Computed values

1. Ca2Pd3Ga4Ge (P-4m2): r2SCAN meta-GGA N(E$_{F}$) 0.42 per eV per atom
2. cubic O$_{6}$RhScSr$_{2}$ (Fm$\bar{3}$m, cubic): r2SCAN meta-GGA N(E$_{F}$) 0.30 per eV per atom
3. hexagonal Ag$_{3}$BaCd$_{2}$ (P6/mmm, hexagonal): r2SCAN meta-GGA N(E$_{F}$) 0.39 per eV per atom
4. cubic AuGaGe (F$\bar{4}$3m, cubic): r2SCAN meta-GGA N(E$_{F}$) 0.28 per eV per atom
5. tetragonal PdSi$_{3}$Y (I4mm, tetragonal): r2SCAN meta-GGA N(E$_{F}$) 0.30 per eV per atom
6. orthorhombic B$_{4}$OsU (Cmmm, orthorhombic): r2SCAN meta-GGA N(E$_{F}$) 0.45 per eV per atom
7. tetragonal Fe$_{4}$GeMn$_{2}$Si (P$\bar{4}$m2, tetragonal): r2SCAN meta-GGA N(E$_{F}$) 0.59 per eV per atom
8. tetragonal Ga$_{4}$InLa$_{2}$Zn$_{3}$ (P$\bar{4}$m2, tetragonal): r2SCAN meta-GGA N(E$_{F}$) 0.27 per eV per atom